{"compound": "monoclinic HfO2", "space_group": "P21/c", "system": "interstitial C, net spin 1 μB at charge -3 and 0 μB at charge -4, in a metastable form at charge -3", "method": "DD-r²SCAN", "remark": "one charge is never the lowest (negative U); the same atoms are lower as another defect; an unsure charge correction", "transition level (−3/−4) above E_v [eV]": 4.42, "transition level (−3/−4) below E_c [eV]": 2.16}
{"compound": "cubic Y2O3", "space_group": "Ia-3", "system": "vacancy of O next to a vacancy of O, in its lowest form at each charge", "method": "HSE", "remark": "not checked against measurements", "donor level (+1/0) above E_v [eV]": 4.58, "dε(+1/0)/dP, referenced to the VBM [meV/GPa]": 3, "linear pressure coefficient of E_CBM − ε(+1/0) [meV/GPa]": 26}
{"compound": "W on Hf's site in free-standing monolayer 1T-HfS2", "method": "r²SCAN+rVV10", "remark": "such values missed their lab check", "double donor level (+2/+1) above E_v [eV]": 0.02, "double donor level (+2/+1) below E_c [eV]": 1.60, "ε(+2/+1) vs. vacuum [eV]": -6.69, "donor level (+1/0) above E_v [eV]": 0.55, "donor level (+1/0) below E_c [eV]": 1.08, "ε(+1/0) vs. vacuum [eV]": -6.16}
{"compound": "B-Ta2O5", "system": "B at the Ta position", "method": "DD-RSH-CAM", "transition level (+3/+1) above E_v [eV]": 1.90, "transition level (+3/+1) below E_c [eV]": 3.75}